Calculated properties

Mg₂Sn₂GeO₈ (C2, no. 5); WC; energy of mixing from Mg2Ge3O8 and Mg2Sn3O8 in the C2/m structure: 15.09 meV/atom